## tetragonal CoMnTa4 (space group I422)
r2SCAN meta-GGA results
Drude plasma energy ħΩ_p: 3.22 eV
rms band velocity at the Fermi level: 2.65 ×10⁵ m/s
resistivity–mean free path product (ρλ): 13.7 ×10⁻¹⁶ Ω m²
lowest free-carrier plasma energy: 3.02 eV
Drude plasma energy (maximum over directions): 3.60 eV
best-axis ρλ: 10.9 ×10⁻¹⁶ Ω m²

## orthorhombic In2Rh3Zr (space group Cmmm)
r2SCAN meta-GGA results
average interband ε₂ between 800 and 2500 nm: 27

## Mg2Ni3Ga2 (space group R-3m)
r2SCAN meta-GGA results
elastic modulus c11: 179 GPa
elastic modulus c12: 71.8 GPa
elastic modulus c13: 57.8 GPa
elastic modulus c33: 216 GPa
elastic modulus c44: 27.4 GPa
elastic modulus c14: 3.1 GPa

## DyCuSb2 (space group P4/nmm)
r2SCAN meta-GGA results
remark: 4f levels left out
calculated Eg: 0.00 eV